At the DFT (PBEsol) level, the tetragonal AlGa2LaMg(100) surface (I-4m2, #119) (film 6.5 angstroms in thickness) shows a density of states within about 0.2 eV of the Fermi level of 0.819 states/eV per atom.

According to DFT (r2SCAN), a (100)-oriented film of SnLa2Se5 (roughly 12 angstroms thick, using the ordered phase's crystallographic axes, outermost selenium atoms replaced by sulfur) has a density of states within about 0.2 eV of the Fermi level of 0.121 states/eV per atom.

According to hybrid DFT (HSE06), the monoclinic SnAuPd4(100) surface (C2/m, #12) (film 8.4 angstroms in thickness) has a density of states within about 0.2 eV of the Fermi level of 0.280 states/eV per atom.

At the HISS level, the monoclinic Sn2ZnSr(010) surface (P2_1/m, #11) (film 13.5 angstroms in thickness) shows a density of states within about 0.2 eV of the Fermi level of 0.261 states/eV per atom.

At the hybrid DFT (HSE06) level, a (100)-oriented film of NiRuMo2 (thickness ≈ 8 Å, indexed as {110} in the underlying tetragonal cell) shows a density of states within about 0.2 eV of the Fermi level of 0.615 states/eV per atom.

According to hybrid DFT (HSE06), the (11-20) surface of RuNi2Cu (R3m) (3.8 Å film) (remark: doubtful) has a density of states within about 0.2 eV of the Fermi level of 0.263 states/eV per atom.

At the mBEEF level, the tetragonal Al2La3Mg(110) surface (P4/mmm, #123) (film 10.6 angstroms in thickness) shows a density of states within about 0.2 eV of the Fermi level of 0.827 states/eV per atom.

According to r2SCAN+SOC, the tetragonal In2PtSc(100) surface (I4/mmm, #139) (film 11.2 angstroms in thickness) has a density of states within about 0.2 eV of the Fermi level of 0.519 states/eV per atom.